First-principles data

A Si atom (bonded to 3 Si at 2.29 to 2.33 Å; 0.0 Å from the defect's centre; 1.1 Å into the Si from the interface) at a Si dangling bond (backed by three Si, a centre of the Pb family) (charge +1; 1.1 Å into the Si from the interface) in a stack of SiO2-on-silicon system with (110) substrate orientation was studied in HSE (remark: one small model of the interface), where its ground-state intrinsic atomic orbital (IAO) charge on the silicon atom equals 0.14 e.

A Si atom (bonded to 3 Si at 2.36 to 2.44 Å and 1 Ge at 2.66 Å; 2.2 Å from the defect's centre; 2.3 Å into the Si0.75Ge0.25 from the interface) at a Ge vacancy (charge 0; 0.5 Å into the Si0.75Ge0.25 from the interface) in a stack of SiO2 on Si0.75Ge0.25(001) strained to Si was studied in HSE (remark: one small model of the interface; the alloy is an ordered stand-in; atoms move off their sites), where its ground-state intrinsic atomic orbital (IAO) charge on the silicon atom equals -0.07 e.